Simulation summary

Task: estimate the PBEsol result for V5MnRu6 (space group Cmmm) (remark: not the ground state; without LO-TO splitting).
Answer: ω_max(Γ) 285 1/cm

Task: estimate the PBEsol result for the In_Be defect in wurtzite BeO (1/18 substitution) (remark: doubtful: the run may have ended in a false, metastable or unconverged electronic or spin state).
Answer: total magnetization of the cell 0.500 Bohr magnetons and highest spin magnetic moment among all atomic sites 0.131 Bohr magnetons